{"compound": "KHI2", "space_group": "C2/c", "method": "MACE-MPA-0 (machine-learned potential)", "remark": "doubtful: it relaxed to a cell whose proportions differ from the given one's by over 8%", "average volume per atom [Å³/atom]": 42.1}
{"compound": "ScIrGa2", "space_group": "Cmcm", "method": "vdW-DF2", "remark": "doubtful: it relaxed to a cell whose proportions differ from the given one's by over 8%", "average volume per atom [Å³/atom]": 18.5}
{"compound": "La2PtSe", "space_group": "R-3m", "method": "HISS", "average volume per atom [Å³/atom]": 28.7}
{"compound": "InAl3BSb5", "space_group": "R3m", "method": "PET-OMat-S (machine-learned potential)", "average volume per atom [Å³/atom]": 29.0}